Computed values

BiTlF₆ (R3̄, rhombohedral), +2.4% biaxial strain in the (10-10) plane, other dimensions held by DFT-r2SCAN → lowest ω_opt(Γ) (< 0 if imaginary) 62.13 cm⁻¹, relative permittivity ε_r (electronic contribution, averaged over directions) 2.869, long-wavelength index of refraction (isotropic average) 1.694
Mg2ScPd3 (P4/mmm), -1.5% uniaxial strain along [110] by PET-OMAD-S (machine-learned potential) → lowest ω_opt(Γ) (< 0 if imaginary) 86.62 cm⁻¹